We ran r²SCAN on TiMoSiC3 (space group P3m1) and found that its E_form is 0.02 eV per atom.
When BSi2P (space group I-42d) is calculated with LDA, the E_form is -0.18 eV per atom.
We ran rev-vdW-DF2 on Mo3N (space group P6322) and found that its average DOS within approximately ±0.2 eV of the Fermi level is 0.696 states/eV per atom.
We ran HSE on AuFrSe (space group Cmcm) (constrained to the FrAuS lattice) and found that its theoretical Eg is 2.18 eV.
When LiRu2W (space group Fm-3m) (constrained to the WRu2Zn lattice) is calculated with r²SCAN, the resistivity ρ at 300 K is 20.4 μΩ cm.
We ran AM05 on Co2V (space group Immm) (constrained to the WCo2 lattice) and found that its average DOS within approximately ±0.2 eV of the Fermi level is 1.541 states/eV per atom, its avg. Fermi velocity vF is 2.277 10⁵ m/s, its degree of spin polarisation around EF is -37.62 % and its largest on-site spin moment is 1.011 Bohr magnetons.
We ran GGA-PBEsol on SnRbCsBrCl3I2 (space group C2) and found that its E_form is -1.38 eV per atom.
When CdMg2N2 (space group C2/m) is calculated with HSE, the E_form is -0.30 eV per atom.
When SiTe (space group P63/mmc) is calculated with r2SCAN-L (remark: doubtful: it includes the strain energy of another functional's geometry), the relative energy vs. the Cmc21 polymorph is 405.6 meV per atom.
When TaP2 (space group C2/m) is calculated with r²SCAN, the E_form is -0.75 eV per atom.
We ran PET-OMAD-S (machine-learned potential) on In4Al2PBi5 (space group P3m1) and found that its E_form is 0.08 eV per atom.
We ran r²SCAN on Ru2AlCu (space group R-3m) and found that its softest optical mode frequency at q = 0 (negative if unstable) is 79.87 cm-1.